Computed values

With B2GP-PLYP-D3(BJ)//ωB97X-D3(BJ), we obtain for the gas-phase ion-pair formation e⁻ + SeMeCl → SeCl⁻ + CH3⁺ + e⁻ (remark: not checked against measurements) a 0 K thermochemical threshold energy of 9.93 eV.
Calculations on gaseous HfHF2⁺ (singlet, cation of: difluorohydridohafnium) with ωB97X-D3(BJ) yield a harmonic wave number ν̃ of vibration 1 of 6 in order of increasing energy of 165 cm⁻¹, a harmonic wave number ν̃ of vibration 2 of 6 in order of increasing energy of 390 cm⁻¹, a harmonic wave number ν̃ of vibration 3 of 6 in order of increasing energy of 564 cm⁻¹, a harmonic wave number ν̃ of vibration 4 of 6 in order of increasing energy of 742 cm⁻¹, a harmonic wave number ν̃ of vibration 5 of 6 in order of increasing energy of 756 cm⁻¹ and a harmonic wave number ν̃ of vibration 6 of 6 in order of increasing energy of 1889 cm⁻¹.
Calculations on polar orthorhombic (Pca21) Hf$_{0.5}$Zr$_{0.5}$O$_2$ with Sn on 12.5% of the cation sites (0 GPa, one Hf$_{14}$Zr$_{14}$Sn$_4$O$_{64}$ quasirandom supercell, spatially uniform +P to −P switching, cross-plane oxygen motion through Pbcm) with PBEsol (remark: not checked against measurements) yield an activation barrier for ferroelectric switching of 150.0 meV per formula unit, an energy difference between the reversed and initial states at fixed dopant positions of 0.7 meV per formula unit and a c-axis spontaneous polarization, half the polarization change on switching of 70.8 μC/cm².
With r2SCAN, we obtain for Co substituting for Si at the coincidence interface of Si-terminated CoSi2(111) with N-terminated wurtzite AlN(000-1) (substituting on the most open Si site, one antisite atom per 1.10 nm², matched at 9:13 surface cells, rotated by 13.9°, AlN strained by 0.7% and 0.7%) (remark: not checked against measurements; an idealized interface, with no sites tried inside the AlN; the antisite atom relaxes over 1 Å off that site) a segregation energy relative to a substitutional site in bulk CoSi$_2$ (negative = favorable segregation) of 0.67 eV.
With rev-vdW-DF2, we obtain for the band of the less bonded N-H stretch of hydrogen-bonded NH2 bonded to Al (one mode per cell) at the reacting site after the step N-H* + SiMe3(NMe2) → N-SiMe3* + HNMe2 on NH$_2$/H-terminated AlN(10$\bar{1}$0) (one NH$_2$ on each surface Al, one H on each surface N) (0.9 nm² per periodic cell) (remark: not checked against measurements; the product may have lower forms) an infrared band strength per cell for out-of-plane polarisation of 6.5 km/mol.
With rev-vdW-DF2 on r²SCAN+rVV10 geometries, we obtain for single Ag atom on freestanding 1T-SnS$_2$ monolayer with one S vacancy in the top S layer (remark: not checked against measurements) a penetration barrier from above, relative to the landing site of 1.33 eV and a ΔE‡ for upward passage through the sheet, relative to the landing site on the lower face of 1.37 eV.
Calculations on antipolar orthorhombic (Pbca) HfO2 with Ce on 6.25% of the cation sites, with the dopants filling adjacent cation planes in turn, normal to the polar phase's b axis (stress-free, Hf30Ce2O64 cell) with r²SCAN+rVV10 (remark: not checked against measurements) yield a total energy difference with respect to the polar Pca2_1 polymorph of -16.5 meV per formula unit.
With r²SCAN+rVV10, we obtain for NEt3 adsorbed on W(110), with half a layer of O in threefold hollows (2×1) (coverage 0.88 per nm², intact) (remark: not checked against measurements) an adsorption energy (negative if bound) of -0.91 eV.
With r2SCAN, we obtain for an O atom (bonded to 2 In, 1 Ga and 1 Zn; 2.52 Å from the defect) at an O vacancy holding one H (charge +1; as H on metal; the missing O was bonded to 2 In, 1 Ga and 1 Zn; nearest metals Ga at 2.0 Å, In at 2.3 Å, Zn at 2.3 Å, In at 2.4 Å and Zn at 3.3 Å) in InGaZnO$_4$ (amorphous) (remark: not checked against measurements; a learned potential made the glass; without the cell's charged background, about 0.2 eV higher per unit of positive charge; with the core hole its sign may differ) an O 1s binding energy shift in the initial-state approximation, relative to the O mean in the pristine film of 0.55 eV and an initial-state O 1s core-level shift (CLS) from the same atom's binding energy in the pristine structure of 0.21 eV.
Calculations on Pt (Fm-3m) (in shear on (001) along [100], other stresses relaxed) with r2SCAN (remark: this method missed its lab check; a lower, probably false magnetic state was set aside; so low a stress is rough, and there may be a later peak; sensitive to the electronic smearing) yield an ideal shear strength τ$_{max}$ (first peak of true stress vs. strain) of 1.45 GPa and a ratio of ideal shear strength to shear modulus of 0.028.
With r²SCAN+rVV10, we obtain for t-phase HfO$_2$ (space group P42/nmc) with 18.8 cation% Sn (σ = 0, single SQS configuration, Hf$_{26}$Sn$_6$O$_{64}$) (remark: this method missed its lab check; the tetragonal cell is distorted, and is tetragonal only on average) a total energy difference with respect to the polar Pca2_1 polymorph of 55.7 meV per formula unit.
With B3LYP-D4/C-PCM with no outer waters, we obtain for aqueous [Zn(N2H4)(H2O)5]²⁺ (octahedral, singlet, ligand bound by 1 amine N; ligand, in any protonation state: hydrazine) an O-H bond distance (most positive H) of 0.972 Å, a zero-point energy (ZPE) of 470.9 kJ/mol and a coordination number of zinc of 6.
With transition-state theory on HSE06-D3(BJ)//r²SCAN+rVV10, we obtain for bis(ethylcyclopentadienyl)ruthenium adsorbed on a full inhibitor layer of aniline (bound by aniline + OH* → C6H6N* + H2O; 4.2 per nm²), less one molecule per cell, on amorphous HfO$_2$ surface bearing 6.7 OH groups per nm² (A = 1.19 nm², P = 10 Pa) (remark: not checked against measurements; one patch of a glass that a learned potential made; with estimated vibrations) a log10 of the equilibrium fractional coverage of the molecular (non-dissociated) precursor state at 250 °C, ignoring its reactions of -6.9.
With r²SCAN+rVV10//rev-vdW-DF2, we obtain for CCN(ads) on CoSi(100) with Co/Si termination (remark: the same calculation in rev-vdW-DF2 missed its lab check; the slab's lower magnetic state isn't used) a formation energy relative to CH$_4$(g), NH$_3$(g) and H$_2$(g) of 4.59 eV.
Calculations on LiMgPdSb (F$\bar{4}$3m, no. 216) (r2SCAN-relaxed structure) with r²SCAN + spin-orbit coupling (remark: the lattice has imaginary phonons at 295 K in one or more functionals) yield a Sharvin conductance per unit area through the (001) plane of 0.103 ×10¹⁵ S/m², a Sharvin conductance per unit area through the (110) plane of 0.106 ×10¹⁵ S/m² and a Sharvin conductance per unit area through the (111) plane of 0.107 ×10¹⁵ S/m².
With binary-encounter-Bethe (BEB) theory on Hartree-Fock orbitals with an ωB97M-V threshold, we obtain for gaseous HfCl3(NCO) (name: trichloro(isocyanato)hafnium) (remark: not checked against measurements; Hartree-Fock's electronic state may differ from DFT's) a σ$_{ion}$ (total, electron impact, 12 eV) of 0.0796 Å², a σ$_{ion}$ (total, electron impact, 15 eV) of 1.23 Å², a σ$_{ion}$ (total, electron impact, 20 eV) of 4.89 Å², a σ$_{ion}$ (total, electron impact, 30 eV) of 10.2 Å², a σ$_{ion}$ (total, electron impact, 50 eV) of 14.7 Å² and a σ$_{ion}$ (total, electron impact, 70 eV) of 15.9 Å².
With r²SCAN on r²SCAN+rVV10 geometries, we obtain for an isolated slab with 6 metal-atom layers built from bulk ferroelectric Pca21 ZrO$_2$ in the (001) orientation (c as the polar axis, each termination takes up 1 H$_2$O per cell of area 27 Å², terminations named for their as-cleaved polarity) (remark: the same calculation in r2SCAN+rVV10 missed its lab check; the film left that phase as it relaxed, and what it became depends on the search; rough, as the bare film leaves this phase) an adsorption energy per H$_2$O relative to the bare film (negative if favorable) of -1.863 eV.
With DD-PBE0 on r²SCAN geometries, we obtain for interstitial Ru in amorphous Si$_3$N$_4$ (charge state +1, averaged over cells) (remark: not checked against measurements; a learned potential made the glass; the guest binds to a flaw of the glass in some cells; a lower path may be missing) a ΔE‡ for 10 Å migration from the lowest-energy site of 3.63 eV.
With ωB97M-V//ωB97X-D3(BJ), we obtain for dissociative electron attachment to gas-phase FeF(CO)$_4$ producing FeF(CO)$_3$⁻ and CO (remark: not checked against measurements; the double hybrid and the other functionals disagree; spin-contaminated) a 0 K thermochemical threshold energy of -1.51 eV.
Calculations on a free-standing 0.8 nm thick (100) film of CuAl$_2$ (I4/mcm, no. 140) (atomic layers: 8, termination: Al on both faces, as-cut spacing to next Al layer: 1.09 Å, temperature: 300 K, transport direction: [010]) with RPBE on rescaled r²SCAN geometries (remark: not checked against measurements) yield a Sharvin conductance per unit width of 7.71 G₀/nm, an area-normalized ballistic conductance of 0.733 ×10¹⁵ S/m², a ratio of ballistic conductance per cross-sectional area to that of the bulk of 0.777 and a bulk-normalized conductivity (CRTA, same τ as bulk) of 0.833.
Calculations on N on Te's site in free-standing monolayer GaTe with HSE06 (remark: the defect holds the carrier little better than the perfect sheet does; such values missed their lab check) yield a (+1/0) thermodynamic transition level above the valence band edge of -0.14 eV, a (+1/0) thermodynamic transition level below the conduction band edge of 2.31 eV and a CTL (+1/0) w.r.t. vacuum of -5.87 eV.
With LAK on r²SCAN geometries, we obtain for an O atom (bonded to 3 In; 3.78 Å from the defect) at interstitial H (charge +1; as a hydroxyl; nearest metals In at 2.6 Å, In at 2.8 Å, In at 2.9 Å, In at 3.2 Å and In at 3.3 Å) in In$_2$O$_3$ (amorphous) (remark: such values missed their lab check; a learned potential made the glass) a ¹⁷O quadrupole coupling constant (C_Q) of 4.60 MHz.
With PBE0-D3(BJ)//ωB97X-D3(BJ), we obtain for the gas-phase ion-pair formation e⁻ + RhCp(C2H4)(CO) → RhCp(CO)⁻ + C2H4⁺ + e⁻ (remark: not checked against measurements) a 0 K thermochemical threshold energy of 10.77 eV.
Calculations on the aqueous equilibrium [Ni(H2O)6]²⁺ + C2O4²⁻ ⇌ [Ni(C2O4)(H2O)4] + 2 H2O (ligand, in any protonation state: oxalate) with LC-ωPBE-D3(BJ)/SMD//B3LYP-D4 with no outer waters (remark: the same calculation in ωB97M-V/SMD missed its lab check; the method's mean absolute error on like measurements is 8.8 log units) yield a binding constant expressed as log10 K at 25 °C of 15.8.
With r2SCAN, we obtain for Ca2Ni12As7 (P-6) (r2SCAN structure) an a-axis ρ₀λ figure of merit in the constant-mean-free-path approximation of 29.1 ×10⁻¹⁶ Ω m², a ρ₀λ product along c (constant mean free path approximation) of 10.0 ×10⁻¹⁶ Ω m² and a ρλ product (constant mean free path, from the direction-averaged conductivity) of 17.8 ×10⁻¹⁶ Ω m².
With RPBE//rev-vdW-DF2, we obtain for the reaction Rh(CH2CHCHCH2)(Cp)* + H* → Rh(CH2CHCHCH2)* + CpH* on Rh(111) (remark: the saddle is only one stage's, and another may be higher; a lower path, on which other bonds change too, may exist; DFT didn't follow the whole path) an activation energy E$_a$ (reference: reactants adsorbed separately) of 1.46 eV.
With ωB97M-V//ωB97X-D3(BJ), we obtain for the gas-phase dissociative electron attachment e⁻ + Sn(allyl)Cl3 → SnCl3⁻ + allyl (remark: not checked against measurements) a 0 K thermochemical threshold energy of -1.86 eV.
Calculations on the reaction Si-C + NH3 → Si-NH2 + H-C of one molecule with one Si-C bond in hydrogen-free silicon oxycarbide glass with 9 atomic percent carbon (simulated as Si$_{42}$C$_{10}$O$_{64}$) (one site selected for low TS energy, d(Si–C) = 2.05 Å, attacked Si with 2 O and 2 C neighbors, leaving C with 4 Si, ∠Si–C–Si = 100°, 101°, 113° from the attacked bond) with r²SCAN+rVV10 (remark: barely checked against measurements; the glass is a bond-switching model; probably about 0.2 eV too low, to judge by coupled cluster on molecules) yield a saddle-point energy (isolated molecule + pristine glass taken as zero) of 0.24 eV and an activation energy relative to the molecule's lowest-energy state next to the bond of 0.95 eV.
With PBEsol, we obtain for CaHfO$_3$ crystallized in a perovskite lattice (film orientation: (001), biaxial strain: -1%, SG: P21/m, axes: pseudocubic, a ≤ b) (remark: not checked against measurements) a lattice parameter along the a axis of 3.935 Å, a lattice constant b of 3.935 Å, a unit cell parameter c of 4.003 Å, a V$_f$.u. of 61.93 Å^3, an average bond angle at the anions bridging octahedra of 145.3 deg and a maximum deviation of the cell angles from 90° of 1.9 deg.
Calculations on Ir substituting for one Mo atom at a depth of 3.1 Å in Si-terminated tetragonal MoSi$_2$(112) with rev-vdW-DF2 (remark: this method missed its lab check on pure metals) yield an energy to replace one molybdenum atom with iridium using the elemental solids as reservoirs of 0.23 eV and an energy change on moving the impurity to this site from an equivalent site 5.0 Å below the surface of -0.22 eV.
Calculations on the reaction [C2H3O2]* + HfCl4 → Cl* + [C2H3O2]HfCl3 at a full inhibitor layer of acetic acid (bound by AcOH + OH* → C2H3O2* + H2O; 3.4 per nm²), less one molecule per cell, on amorphous SiO$_2$ surface bearing 4.1 OH groups per nm² (in-plane cell area 1.45 nm²) with optB88-vdW//r²SCAN+rVV10 (remark: not checked against measurements; one patch of a glass that a learned potential made; the slab has a lower form) yield an E$_{TS}$ relative to the separated reactants of 0.12 eV, an E$_{TS}$ − E$_{IS}$, with the adsorbed state as initial state (IS) of 1.37 eV, an energy of the adsorbed products relative to the separated reactants of -0.90 eV and a reaction energy from the separated reactants to the separated products of 0.20 eV.
With LDA, we obtain for an R-type BN bilayer whose stacking order changes from Ab Bc to Ab Ca as one layer slides over the other (stacking sequence read from the bottom up, capital letters denote anions) (remark: the same calculation in r2SCAN+rVV10 missed its lab check) a Frenkel–Kontorova width of a shear-type domain wall of 6.52 nm.